Compound & System & Functional & Remark & Result \\
\hline
isolated neutral Tc–Cd diatomic system & pair energy minus the sum of the isolated-atom energies, lowest state found & scalar-relativistic ωB97M-V & not checked against measurements & E_int at R = 0.35 Å 8225.3 eV; E_int at R = 0.4 Å 5637.1 eV; E_int at R = 0.45 Å 4019.5 eV; E_int at R = 0.5 Å 2969.9 eV; E_int at R = 0.6 Å 1702.9 eV; E_int at R = 0.7 Å 991.3 eV \\
isolated neutral Te–Xe diatomic system & pair energy minus the sum of the isolated-atom energies, lowest state found & scalar-relativistic LDA & not checked against measurements & E_int at R = 2.4 Å 0.900 eV; E_int at R = 2.6 Å 0.215 eV; E_int at R = 2.8 Å 0.087 eV; E_int at R = 3 Å 0.081 eV; E_int at R = 3.25 Å -0.100 eV; E_int at R = 3.5 Å -0.139 eV \\
isolated neutral Pd–Cs diatomic system & pair energy minus the sum of the isolated-atom energies, lowest state found & scalar-relativistic r2SCAN & not checked against measurements & E_int at R = 0.8 Å 697.8 eV; E_int at R = 0.9 Å 443.3 eV; E_int at R = 1 Å 278.4 eV; E_int at R = 1.1 Å 174.6 eV; E_int at R = 1.2 Å 109.8 eV; E_int at R = 1.3 Å 69.29 eV \\
isolated neutral As–Xe diatomic system & pair energy minus the sum of the isolated-atom energies, lowest state found & scalar-relativistic Hartree-Fock & not checked against measurements & E_int at R = 0.3 Å 10486.1 eV; E_int at R = 0.35 Å 7131.4 eV; E_int at R = 0.4 Å 4988.0 eV; E_int at R = 0.45 Å 3514.0 eV; E_int at R = 0.5 Å 2557.2 eV; E_int at R = 0.6 Å 1459.4 eV \\
isolated neutral F–Mn diatomic system & pair energy minus the sum of the isolated-atom energies, lowest state found & scalar-relativistic LDA & not checked against measurements & E_int at R = 0.4 Å 925.8 eV; E_int at R = 0.45 Å 647.0 eV; E_int at R = 0.5 Å 455.2 eV; E_int at R = 0.6 Å 235.4 eV; E_int at R = 0.7 Å 129.7 eV; E_int at R = 0.8 Å 75.60 eV \\
an isolated pair of neutral Ga and I atoms & lowest electronic state found, relative to the separate atoms & scalar-relativistic Hartree-Fock & not checked against measurements & E_int at R = 0.3 Å 9855.0 eV; E_int at R = 0.35 Å 6652.1 eV; E_int at R = 0.4 Å 4695.8 eV; E_int at R = 0.45 Å 3308.1 eV; E_int at R = 0.5 Å 2373.5 eV; E_int at R = 0.6 Å 1325.7 eV \\
isolated neutral Cs–Os diatomic system & pair energy minus the sum of the isolated-atom energies, lowest state found & scalar-relativistic Hartree-Fock & not checked against measurements; lacks spin-orbit coupling, which matters here & E_int at R = 1.2 Å 144.1 eV; E_int at R = 1.3 Å 95.29 eV; E_int at R = 1.4 Å 63.19 eV; E_int at R = 1.5 Å 42.17 eV; E_int at R = 1.6 Å 28.17 eV; E_int at R = 1.8 Å 12.99 eV \\
isolated neutral H–As diatomic system & pair energy minus the sum of the isolated-atom energies, lowest state found & scalar-relativistic MP2 & not checked against measurements & E_int at R = 0.6 Å 45.94 eV; E_int at R = 0.7 Å 27.04 eV; E_int at R = 0.8 Å 15.27 eV; E_int at R = 0.9 Å 7.912 eV; E_int at R = 1 Å 3.339 eV; E_int at R = 1.1 Å 0.548 eV \\
isolated neutral Rb–Ag diatomic system & pair energy minus the sum of the isolated-atom energies, lowest state found & scalar-relativistic CCSD(T) & not checked against measurements & E_int at R = 1 Å 199.8 eV; E_int at R = 1.1 Å 126.5 eV; E_int at R = 1.2 Å 81.86 eV; E_int at R = 1.3 Å 53.78 eV; E_int at R = 1.4 Å 35.59 eV; E_int at R = 1.5 Å 23.59 eV \\
isolated neutral Nb–Sn diatomic system & pair energy minus the sum of the isolated-atom energies, lowest state found & scalar-relativistic ωB97M-V & not checked against measurements & E_int at R = 1.4 Å 47.05 eV; E_int at R = 1.5 Å 31.08 eV; E_int at R = 1.6 Å 20.33 eV; E_int at R = 1.8 Å 8.130 eV; E_int at R = 2 Å 2.131 eV; E_int at R = 2.2 Å -0.383 eV \\
isolated neutral Mo–Tc diatomic system & pair energy minus the sum of the isolated-atom energies, lowest state found & scalar-relativistic LDA & not checked against measurements & E_int at R = 0.3 Å 10692.8 eV; E_int at R = 0.35 Å 7289.1 eV; E_int at R = 0.4 Å 5142.6 eV; E_int at R = 0.45 Å 3605.1 eV; E_int at R = 0.5 Å 2601.9 eV; E_int at R = 0.6 Å 1466.9 eV \\
isolated neutral He–Ge diatomic system & pair energy minus the sum of the isolated-atom energies, lowest state found & scalar-relativistic MP2 & not checked against measurements & E_int at R = 0.07 Å 7812.1 eV; E_int at R = 0.1 Å 4582.7 eV; E_int at R = 0.125 Å 3201.6 eV; E_int at R = 0.15 Å 2336.3 eV; E_int at R = 0.2 Å 1340.2 eV; E_int at R = 0.25 Å 823.8 eV \\